Simulation summary

[HSE06] β-Si3N4 in P63/m, #176, arsenic incorporated on the nitrogen sublattice, charge -3, spin 1/2, on the N site with 3 Si at a mean 1.74 Å, about C1 symmetry, nucleus: N with 3 Si at 1.70 to 1.82 Å, 4.11 Å from the atom with the most spin (remark: this charge is never the stable one): ¹⁴N A-tensor eigenvalue of smallest magnitude = 15.6 MHz, ¹⁴N HFC principal value A_ii (second largest in magnitude) = 15.7 MHz, largest-magnitude principal component of the nitrogen-14 hyperfine interaction = 22.4 MHz, core contribution to A_iso(¹⁴N) = -1.83 MHz
[HSE06] wurtzite AlN in P63mc, C on N's site next to a vacancy of N, charge +3, spin 1/2, about Cs symmetry, nucleus: N with 4 Al at 1.88 to 1.92 Å, 3.08 Å from the atom with the most spin, mean of 2 alike: ¹⁴N A-tensor eigenvalue of smallest magnitude = 2.70 MHz, ¹⁴N HFC principal value A_ii (second largest in magnitude) = 2.72 MHz, largest-magnitude principal component of the nitrogen-14 hyperfine interaction = 13.3 MHz, core contribution to A_iso(¹⁴N) = -3.39 MHz
[HSE06] wurtzite GaN, complex formed by phosphorus incorporated on the nitrogen sublattice and a vacant nitrogen site, charge 0, spin 1/2, about Cs symmetry, nucleus: N with 4 Ga at 1.93 to 1.97 Å, 4.69 Å from the atom with the most spin: ¹⁴N A-tensor eigenvalue of smallest magnitude = 26.1 MHz, ¹⁴N HFC principal value A_ii (second largest in magnitude) = 26.1 MHz, largest-magnitude principal component of the nitrogen-14 hyperfine interaction = 37.1 MHz, core contribution to A_iso(¹⁴N) = -3.29 MHz